DFT results

KNb4O6 [P4/mmm, #123] was studied in r²SCAN, where its 3p orbital population per K atom (occupied states) equals 6.0, its band center ε_3p − EF of occupied K states equals -13.95 eV, its 4d orbital population per Nb atom (occupied states) equals 3.3, its band center ε_4d − EF of occupied Nb states equals -3.68 eV, its 2p orbital population per O atom (occupied states) equals 4.9 and its band center ε_2p − EF of occupied O states equals -5.49 eV. Within r²SCAN, Y6TaO12 [R-3, #148] is found to have a 4d orbital population per Y atom (occupied states) of 1.2, a centre of gravity of the occupied Y 4d states with respect to the top of the valence band of -2.24 eV, a 5d orbital population per Ta atom (occupied states) of 2.3, a centre of gravity of the occupied Ta 5d states with respect to the top of the valence band of -3.45 eV, a 2p orbital population per O atom (occupied states) of 4.9 and a centre of gravity of the occupied O 2p states with respect to the top of the valence band of -1.71 eV. Within r²SCAN, Rb2HfO2(OH)2 [C2/m, #12] is found to have a 4p orbital population per Rb atom (occupied states) of 6.0, a centre of gravity of the occupied Rb 4p states with respect to the top of the valence band of -9.72 eV, a 5d orbital population per Hf atom (occupied states) of 1.8, a centre of gravity of the occupied Hf 5d states with respect to the top of the valence band of -2.51 eV, a 2p orbital population per O atom (occupied states) of 5.1 and a centre of gravity of the occupied O 2p states with respect to the top of the valence band of -1.94 eV. Mg5Zn6 [Cmmm, #65] was studied in r²SCAN, where its 3d orbital population per Zn atom (occupied states) equals 10 and its band center ε_3d − EF of occupied Zn states equals -7.72 eV. Within r²SCAN+U, Na2NpPuCl8 [P2/m, #10] is found to have a 6d orbital population per Np atom (occupied states) of 1.6, a 5f orbital population per Np atom (occupied states) of 4.2, a centre of gravity of the occupied Np 5f states with respect to the top of the valence band of -0.39 eV, a 6d orbital population per Pu atom (occupied states) of 1.7, a 5f orbital population per Pu atom (occupied states) of 5.2 and a centre of gravity of the occupied Pu 5f states with respect to the top of the valence band of -1.06 eV. Mn4Sb3 [C2/m, #12] was studied in r²SCAN, where its 3d orbital population per Mn atom (occupied states) equals 5.6, its band center ε_3d − EF of occupied Mn states equals -3.34 eV, its 5s orbital population per Sb atom (occupied states) equals 1.8, its band center ε_5s − EF of occupied Sb states equals -9.74 eV, its 5p orbital population per Sb atom (occupied states) equals 4.0 and its band center ε_5p − EF of occupied Sb states equals -3.21 eV. Ca3PtIn3Ge2 [P-62m, #189] was studied in r²SCAN, where its 4s orbital population per Ge atom (occupied states) equals 1.5, its band center ε_4s − EF of occupied Ge states equals -8.18 eV, its 4p orbital population per Ge atom (occupied states) equals 3.6 and its band center ε_4p − EF of occupied Ge states equals -1.98 eV. Ca2Ru2BP2 [C2/m] was studied in r²SCAN, where its 4d orbital population per Ru atom (occupied states) equals 7.5, its band center ε_4d − EF of occupied Ru states equals -3.31 eV, its 2p orbital population per B atom (occupied states) equals 2.5, its band center ε_2p − EF of occupied B states equals -3.06 eV, its 3p orbital population per P atom (occupied states) equals 3.9 and its band center ε_3p − EF of occupied P states equals -4.04 eV. Cs3GdP2S8 [P2_1, #4] was studied in r²SCAN+rVV10, where its 5p orbital population per Cs atom (occupied states) equals 6.0, its centre of gravity of the occupied Cs 5p states with respect to the top of the valence band equals -7.62 eV, its 5d orbital population per Gd atom (occupied states) equals 1.8, its 4f orbital population per Gd atom (occupied states) equals 7.1, its centre of gravity of the occupied Gd 4f states with respect to the top of the valence band equals -4.56 eV and its 3p orbital population per P atom (occupied states) equals 2.8. Within r²SCAN, La13Sc3 [Amm2, #38] is found to have a 5d orbital population per La atom (occupied states) of 2.4, a band center ε_5d − EF of occupied La states of -0.97 eV, a 4f orbital population per La atom (occupied states) of 0.1, a band center ε_4f − EF of occupied La states of -0.61 eV, a 3d orbital population per Sc atom (occupied states) of 1.5 and a band center ε_3d − EF of occupied Sc states of -0.72 eV. Within r²SCAN, Rh7Pt2 [P-31m, #162] is found to have a 4d orbital population per Rh atom (occupied states) of 8.1, a band center ε_4d − EF of occupied Rh states of -3.07 eV, a 5d orbital population per Pt atom (occupied states) of 8.8 and a band center ε_5d − EF of occupied Pt states of -3.98 eV. Ho5Sb3 [P6_3/mcm, #193] was studied in r²SCAN+rVV10, where its 5d orbital population per Ho atom (occupied states) equals 2.3, its band center ε_5d − EF of occupied Ho states equals -2.09 eV, its 5s orbital population per Sb atom (occupied states) equals 1.4, its band center ε_5s − EF of occupied Sb states equals -10.07 eV, its 5p orbital population per Sb atom (occupied states) equals 3.7 and its band center ε_5p − EF of occupied Sb states equals -3.33 eV.